First-principles data

Q: What does r²SCAN give for orthorhombic NaLi4F6 (#63)?
A: The magnetisation μ0M is 0.12 T and the spin polarization of the density of states at the Fermi level is -100 %.

Task: estimate the r²SCAN result for orthorhombic Ba5TiN4F2 (#38).
Answer: bulk modulus B0 61 GPa

Task: estimate the r²SCAN result for tetragonal Mg2TiIr5Si2 (#127).
Answer: Fermi-level DOS projected onto Ti 3d orbitals (per eV per Ti atom) 0.26, Fermi-level DOS projected onto Ir 5d orbitals (per eV per Ir atom) 0.24 and Fermi-level DOS projected onto Si 3p orbitals (per eV per Si atom) 0.17

Task: estimate the r2SCAN+rVV10 result for rhombohedral Tl2CaGeCl6 (#148).
Answer: minimum Ge–Cl interatomic distance 2.64 angstrom, minimum Ca–Cl interatomic distance 2.70 angstrom and minimum Tl–Cl interatomic distance 3.17 angstrom